Calculated properties

ωB97X-D3(BJ) predicts that the transition state of the gas-phase protolysis Ti(N(CH3)2)3Cp + HCOOH → Ti(N(CH3)2)3(HCOO) + CpH (reaction path with spin multiplicity 1) has a Ti-C distance (breaking bond) of 2.54 Å, a Ti-C Mayer bond order (breaking bond) of 0.71, a H-O distance (breaking bond) of 1.25 Å, a H-O Mayer bond order (breaking bond) of 0.44, a Ti-O distance (forming bond) of 2.12 Å and a Ti-O Mayer bond order (forming bond) of 0.39.